- BaCaAg2Au2 [P-3m1]: DFT (r2SCAN) plasma energy 4.18 eV, Fermi velocity vF (rms) 7.62 ×10⁵ m/s, product of resistivity and mean free path 22.3 ×10⁻¹⁶ Ω m², ħω_p,min 2.92 eV, maximum Drude plasma frequency 4.68 eV, ρλ product along the best axis 18.0 ×10⁻¹⁶ Ω m²
- Hg2TaF6 [Cmmm]: r2SCAN+rVV10 5d orbital population per Hg atom (occupied states) 10, occupied Hg 5d band center relative to the Fermi level -5.87 eV, 5d orbital population per Ta atom (occupied states) 2.0, occupied Ta 5d band center relative to the Fermi level -6.69 eV, 2p orbital population per F atom (occupied states) 5.5, occupied F 2p band center relative to the Fermi level -5.20 eV
- ErCl3 [C2/m]: r2SCAN+rVV10 effective electron mass in the b direction 0.98 m_e, electron effective mass at 23° from the normal to the bc plane 1.2 m_e, electron effective mass at 23° from the c axis 1.9 m_e
- Nb2Pd8Ge [Immm]: DFT (r2SCAN) partial DOS of Nb 4d states at EF per eV and Nb atom 1.11, partial DOS of Pd 4d states at EF per eV and Pd atom 0.16, partial DOS of Ge 4s states at EF per eV and Ge atom 0.021, partial DOS of Ge 4p states at EF per eV and Ge atom 0.11
- GdNpO4 [P4/mmm]: r2SCAN+U magnetic moment 1.5 Bohr magnetons per atom
- V2MoCr2 [R-3m]: DFT (r2SCAN) average volume per atom 13 A^3/atom
- Y3InN2 [P6_3/mmc]: DFT (r2SCAN) CIE 1976 lightness 74, a* coordinate in CIELAB color space 2, yellowness (b*) 24, metric chroma C*ab 24
- C6H14ClGdN10O7 [P-1]: r2SCAN+rVV10 magnetic moment at the Gd site 6.89 μB